SevenNet-0 (machine-learned potential) run on Sr2MgSO6 in Fm-3m finished: longitudinal wave velocity of the polycrystalline aggregate = 7.204 km/s, polycrystalline transverse sound velocity = 3.980 km/s, ΘD (elastic) = 588.7 K
PET-OMat-S (machine-learned potential) run on MgZnMo2N4 in P-3m1, no. 164 finished: softest optical mode frequency at q = 0 (negative if unstable) = 57.56 1/cm
SevenNet-0 (machine-learned potential) run on wolframite-type NiMoO4 in P2/c, no. 13, -0.8% uniaxial strain along [010] finished: mean atomic volume = 11.1 Å³ per atom
rigid-ion Morse (force field) run on ordered Zr0.5Ti0.5O2 in Pmmm, no. 47, +2.4% uniaxial strain along [010] finished: E_strain = 8.844 meV/atom, axial stress under uniaxial loading (tensile positive) = 9.756 GPa